Simulation summary

| formula | case | functional | shortest bond length Ru-Ru [Å] | longest bond length Ru-Ru [Å] | bond length Ru-O (to the adsorbate) [Å] |
|---|---|---|---|---|---|
| adsorbate-free Ru (0001) facet | surface Ru atom (bonded to 9 Ru, and to O of the adsorbate; level with the adsorbate-free surface's top heavy atom; one of 3 alike) beside intact adsorbed Si(OEt)4, coverage = 0.99/nm2 | r2SCAN+rVV10 | 2.59 | 2.77 | 2.32 |